Computed values

* tetragonal Hg₁₉Cs₅ (No. 87), crystal structure from r2SCAN: DFT (PBEsol) mean Fermi velocity 4.69 ×10⁵ m/s
* Cl on O's site in amorphous InGaZnO4, charge +1, as a chloride ion, with Cl bonded to Ga at 2.37 Å, In at 2.43 Å, In at 2.58 Å: DFT (r2SCAN) (remark: a learned potential made the glass; a lower form of another sort isn't counted) highest harmonic wavenumber of the defect's atoms, with the host held 352 cm-1, Bader charge of that Cl -0.65 e
* wurtzite AlN (P63mc), Mg on Al's site next to a vacancy of Al, in its lowest form at each charge: DFT (r2SCAN) (remark: the spin is unsure; its two charges lie on unlike sites or axes; not checked against measurements) transition level above valence band (0/-1) 0.85 eV, pressure coefficient of the transition level's height above the valence band (0/-1) -11 meV/GPa, pressure coefficient of the transition level's depth below the conduction band (0/-1) 53 meV/GPa
* CrB-type YSi: RPBE + Boltzmann transport (remark: the same calculation in r2SCAN missed its lab check) phonon-limited resistivity at 295 K (along a) 73.5 μΩ cm, phonon-limited resistivity at 295 K (along b) 38.8 μΩ cm, phonon-limited resistivity at 295 K (along c) 12.1 μΩ cm, phonon-limited resistivity at 295 K (averaged over directions) 24.7 μΩ cm
* rutile TiO₂ with 2 Sc_Ti and 1 V_O per 8-f.u. cell, (101) film strained to lattice-match MoO₂, minimum-energy configuration among those sampled, P1 space group: DFT (PBEsol) (remark: not checked against measurements) strain energy relative to the stress-free cell 30.5 meV per formula unit, mean in-plane stress (positive if tensile) 5.3 GPa, strain imposed on the film's plane through the basal lattice constant (positive if tensile) 4.28 %, strain imposed on the film's plane through lattice constant c (positive if tensile) -8.86 %
* amorphous In-Ga-Zn oxide (In:Ga:Zn = 1:4:1), In atom (neighbours O at 2.10, 2.14, 2.18, 2.19 and 2.28 Å; nearest metal Ga at 2.97 Å; 5.08 Å from the defect) at an O vacancy (charge +1; the missing O was bonded to 1 In and 2 Ga; nearest metals In at 1.6 Å, Ga at 2.6 Å, Ga at 3.1 Å, Zn at 3.3 Å and Ga at 3.4 Å): HSE06 on r²SCAN geometries (remark: not checked against measurements; a learned potential made the glass; this method's Ga and In couplings were 30 to 70% too small in two measured radicals; the isotropic part lacks core polarization; this form is never the stable one in HSE06) isotropic ¹¹⁵In hyperfine coupling 43.7 MHz, principal ¹¹⁵In hyperfine value (smallest in size) 43.4 MHz, principal ¹¹⁵In hyperfine value (middle in size) 43.6 MHz, principal ¹¹⁵In hyperfine value (largest in size) 44.1 MHz
* wurtzite AlN with La on 25% of the cation sites, with the dopants filling whole columns along c, stress-free, Al36La12N48 cell, single domain: DFT (PBEsol) (remark: the same calculation in r2SCAN+rVV10 missed its lab check) piezoelectric constant d33 4.3 pm/V, piezoelectric constant d31 -2.2 pm/V, piezoelectric constant d15 -8.3 pm/V, piezoelectric constant d33,f of a clamped film (along c) 3.14 pm/V
* monoclinic ZrO₂ (No. 14), Ge at the Zr position, most favourable atomic arrangement for each defect charge: DD-r²SCAN (remark: not checked against measurements) transition level above valence band (0/-2) 4.30 eV, pressure coefficient of the transition level's height above the valence band (0/-2) 48 meV/GPa, pressure coefficient of the transition level's depth below the conduction band (0/-2) -46 meV/GPa
* wurtzite ZnO, Cd at the Zn position, Δμi = 0 for all elements, relative to the elemental phases: hybrid DFT (HSE06) (remark: not checked against measurements) formation energy with Fermi level in mid gap 1.35 eV, most stable charge with Fermi level in mid gap 0.00 e, formation energy with Fermi level at valence band top (charge 0) 1.35 eV
* Cl interstitial in amorphous In-Ga-Zn-O (In:Ga:Zn = 1:3:6), Fermi energy at EC, chemical potential set by ½Cl₂: HISS (remark: a learned potential made the glass; not checked against measurements) standard deviation over sites of the formation energy (charge -1) 0.25 eV
* the third intermediate in the aqueous cleavage of the Si-N bond of Si(NHSiH3)2(NH2)-NHSiH3 (a cluster model of silicon nitride) by HF2⁻, 3 further explicit waters, etchant at 1 mol/L, associative path; at this point: adduct: B3LYP-D4/C-PCM Si-N distance (bond to the leaving group) 2.043 Å, Si-F distance (new bond) 1.735 Å, angle between the new bond and the bond to the leaving group 179 degrees
* cubic AlIn₃As₄ (No. 215), Ta at the In position, atomically ordered alloy, growth limit most favourable to defect formation, tantalum and indium chemical potentials of -0.6 and 0 eV, respectively, measured from the elements: r²SCAN+rVV10 with HSE06 band edges (remark: not checked against measurements) formation energy with Fermi level at valence band top (charge +2) 1.41 eV, formation energy with Fermi level at valence band top (charge +1) 1.80 eV, formation energy with Fermi level at valence band top (charge 0) 2.66 eV, formation energy with Fermi level in mid gap 2.32 eV
* substrate-free HfO₂ film 6 cation layers thick, cut parallel to the (1̄11) plane of the monoclinic P21/c crystal, clean surfaces, 2 In substituting for Hf and 1 O vacancy per 44 Å² cell, dopants in the subsurface (second) cation layer: r²SCAN on r²SCAN+rVV10 geometries (remark: the same calculation in r2SCAN+rVV10 missed its lab check) segregation energy from the film's middle (negative if favorable) -0.055 eV per In
* reaction Rh(CH2CHCHCH2)Cp(g) + 18 N2O(g) → Rh(s) + 9 CO2(g) + 11/2 H2(g) + 18 N2(g): RPBE//rev-vdW-DF2 (remark: this method missed its lab check, putting depositions too far uphill) electronic reaction energy -43.21 eV, reaction free energy with each gas at 1 bar (200 °C) -53.88 eV, reaction free energy with each gas at 1 bar (300 °C) -55.75 eV, reaction free energy with each gas at 1 bar (400 °C) -57.67 eV
* substitutional F on the O site in amorphous In-Ga-O (In:Ga = 1:5), at the oxygen site whose three bonds to gallium measured 1.85, 1.90 and 1.91 Å before defect formation: HISS (remark: a learned potential made the glass; not checked against measurements; one site in one model) transition level below conduction band (+1/-1) 0.36 eV
* adsorbate-free Al(111), O atom (in CO; bonded to C) of the adsorbed product of the step Ru(dmbd)(CO)3 → Ru(dmbd)(CO)2* + CO* (dmbd = 2,3-dimethylbutadiene), θ = 0.91 nm⁻²: r²SCAN ΔSCF on r²SCAN+rVV10 geometries (remark: not checked against measurements; the product may have lower forms) core-level O 1s binding-energy shift (relative to O bonded to C in gaseous Ru(dmbd)(CO)3, after adding the adsorbate-free surface's work function) -2.50 eV, initial-state part of the O 1s shift (relative to O bonded to C in gaseous Ru(dmbd)(CO)3, after adding the adsorbate-free surface's work function) 0.66 eV, final-state (screening) part of the O 1s shift (relative to O bonded to C in gaseous Ru(dmbd)(CO)3, after adding the adsorbate-free surface's work function) -3.16 eV
* beta-NiZrH (No. 63), relaxed using the r2SCAN functional, a the shortest axis and b the longest: HSE06 + Boltzmann transport with a constant mean free path (remark: the same calculation in r2SCAN missed its lab check; so anisotropic that a polycrystal's value can lie far from the mean) ordinary weak-field Hall coefficient at 295 K (negative if electron-like) (field along a) 0.111 ×10⁻¹⁰ m³/C, ordinary weak-field Hall coefficient at 295 K (negative if electron-like) (field along b) 0.381 ×10⁻¹⁰ m³/C, ordinary weak-field Hall coefficient at 295 K (negative if electron-like) (field along c) 1.67 ×10⁻¹⁰ m³/C, ordinary weak-field Hall coefficient at 295 K (negative if electron-like) (averaged over directions) 0.719 ×10⁻¹⁰ m³/C
* gaseous SiMe2(OSiMe3), name: dimethyl(trimethylsiloxo)silicon: CCSD(T)//ωB97X-D3(BJ) (remark: not checked against measurements) vertical ionization energy 7.11 eV, adiabatic ionization energy 5.80 eV, vertical electron affinity 0.40 eV, adiabatic electron affinity 1.12 eV, anion vertical detachment energy 1.79 eV
* gaseous In(CH2SiMe3)Cl2⁺, doublet, cation of: dichloro(trimethylsilylmethyl)indium: ωB97X-D3(BJ) Hirshfeld charge on the In atom 0.71 e, Hirshfeld charge on the trimethylsilylmethyl ligand 0.55 e, Hirshfeld charge on each Cl atom -0.13 e, Hirshfeld spin population on the In atom 0.11, Hirshfeld spin population on the trimethylsilylmethyl ligand 0.77, Hirshfeld spin population on each Cl atom 0.06
* vacancy-compensated Nd-doped Pca2₁ HfO₂, Nd on 6.25% of cation sites and vacancies on 1.56% of O sites, single-domain (001) epitaxial film at -2% in-plane biaxial strain, single Hf₃₀Nd₂O₆₃ SQS, 1 ∥ long axis, 3 ∥ polarization defined relative to the fluorite phase: r²SCAN+rVV10 (remark: not checked against measurements) piezoelectric constant e33 -1.01 C/m², piezoelectric constant e31 -0.95 C/m², piezoelectric constant e32 -1.67 C/m², piezoelectric constant e15 -0.04 C/m², piezoelectric constant e24 0.75 C/m²
* clean ruthenium (0001) surface, reaction HfCl4 → HfCl3* + Cl* at a full inhibitor layer of N,N-dimethylaniline (bound by PhNMe2 → C8H10N* + ½ H2; 1.9 per nm²), less one molecule per cell,, 10 Pa gas pressure, 1.57 nm² cell: transition-state theory on r²SCAN+rVV10 (remark: not checked against measurements; from a constrained structure, not a true saddle; with estimated vibrations) Arrhenius activation energy of the reaction from the adsorbed state (250 °C) 0.11 eV, log10 of the prefactor of the reaction from the adsorbed state in s⁻¹ (250 °C) 13.1, log10 of the rate constant of the reaction from the adsorbed state in s⁻¹ (250 °C) 12.1, log10 of the reverse rate constant in s⁻¹ (250 °C) 12.5, log10 of the forward rate per site in s⁻¹, ignoring the reverse reaction (250 °C) 4.1
* SiO₂, primary knock-on oxygen atom, α-quartz type, PKA coordinated by 2 Si, 180-atom supercell, 0 K, recoil direction [0.45 0.55 -1 -0.62], 48° from the direction to a bonded neighbor, impact parameter 0.6 Å with the O atom 4.5 Å ahead: r²SCAN molecular dynamics (remark: this method missed its lab check in oxides) threshold displacement energy (for any lasting damage) 21.6 eV, threshold displacement energy (for a Frenkel pair, not necessarily of the struck atom) 21.6 eV
* cubic Cu (No. 225), cleavage along a (111) plane doped with Y at Cu sites, yttrium sheet concentration 4.52/nm², equivalent to 1 in every 4 primitive planar cells, neutral supercell, split at an interlayer distance of 2.06 Å: DFT (r2SCAN) (remark: not checked against measurements) change in the rigid work of separation per Y atom (from the pure crystal's) -1.44 eV, peak traction (in rigid separation) 10.5 GPa, relative change in the peak traction (from the pure crystal's) -52.7 %
* pair of neutral Be and P atoms in vacuum, lowest-energy electronic solution found: scalar-relativistic r²SCAN highest occupied orbital energy (0.7 Å apart) -6.24 eV, highest occupied orbital energy (0.8 Å apart) -6.00 eV, highest occupied orbital energy (0.9 Å apart) -5.94 eV, highest occupied orbital energy (1 Å apart) -6.04 eV, highest occupied orbital energy (1.1 Å apart) -6.29 eV, highest occupied orbital energy (1.2 Å apart) -6.31 eV
* S substituting for Si at the Σ11 (113)[11̄0] symmetric tilt grain boundary in fluorite CoSi₂, number of solute atoms per unit GB area = 1.07 nm⁻²: LAK + Landauer transport (remark: the same calculation in r2SCAN missed its lab check on pure metals' clean boundaries; may not be converged) specific resistance added to the clean boundary's 0.4 fΩ m², specific resistance 2.46 fΩ m², mean electron reflection probability 66.1 %, Landauer conductance per area 0.2688 ×10¹⁵ S/m²
* loss of one H atom from adsorbed AlH(CH₃)₂F to the Al/Ir-terminated IrAl(110) surface, leaving Al(CH₃)₂F* and H*: harmonic transition-state theory on rev-vdW-DF2 (remark: this method missed its lab check on barriers) log10 of the backward rate constant in s⁻¹ (300 °C, per site at unit coverages) 11.0
* cubic Mo (No. 229), substitutional Al on the Mo site at the maximum of the generalized stacking fault energy (GSFE) curve for 1/2[11̄1] slip on the (110) plane: PBEsol on r²SCAN geometries (remark: not checked against measurements) segregation energy (on the site nearest the fault plane, negative if bound) -0.352 eV
* AlH₃Br + ScBr₂ → AlH₂Br + ScHBr₂ reaction with all species adsorbed on Al/Sc-terminated Al₃Sc(111): harmonic transition-state theory on rev-vdW-DF2 (remark: this method missed its lab check on barriers; further bonds break past the saddle) log10 of the backward rate constant in s⁻¹ (300 °C, per site at unit coverages) 9.8
* amorphous HfO2 with 6.7 OH per nm², reaction [C2H3O2]* + Hf(OtBu)4 → OtBu* + [C2H3O2]Hf(OtBu)3* (Hf(OtBu)4 = tetrakis(tert-butoxo)hafnium) at a full inhibitor layer of acetic acid (bound by AcOH + OH* → C2H3O2* + H2O; 6.7 per nm²), 1.19 nm² cell, gas at 10 Pa: transition-state theory on ωB97M-V//r²SCAN+rVV10 (remark: not checked against measurements; from a constrained structure, not a true saddle; one patch of a glass that a learned potential made; other bonds change too; with estimated vibrations) log10 of the reverse rate constant in s⁻¹ (250 °C) 13.0
* gas-phase reaction [AlMe2(OiPr)]2 → 2 AlMe2(OiPr): a collision-limit estimate on CCSD(T)//PBE0-D3(BJ) (remark: not checked against measurements) log10 of an upper bound on the high-pressure rate constant in s⁻¹ (200 °C) -7.1, log10 of an upper bound on the high-pressure rate constant in s⁻¹ (300 °C) -2.3, log10 of an upper bound on the high-pressure rate constant in s⁻¹ (400 °C) 1.0
* monoclinic (P21/c) ZrO2 with Ti on 3.12% of the cation sites, stress-free, one quasi-random Zr31TiO64 cell: DFT-LDA mean static permittivity (at fixed strain) 20.1, lowest principal static permittivity (at fixed strain) 16.2, middle principal static permittivity (at fixed strain) 21.0, highest principal static permittivity (at fixed strain) 23.1
* amorphous In-Ga-Zn-O (In:Ga:Zn = 1:2:1), O atom (bonded to 1 In and 2 Ga; 3.35 Å from the defect) at an O vacancy (charge +2; the missing O was bonded to 3 Ga; nearest metals Ga at 2.5 Å, Ga at 2.7 Å, Ga at 3.3 Å, Zn at 3.3 Å and Zn at 3.4 Å): DFT (r2SCAN) (remark: such values missed their lab check; a learned potential made the glass; includes a lasting rearrangement of the glass) quadrupole coupling C_Q of ¹⁷O 4.56 MHz, field-gradient asymmetry η 0.23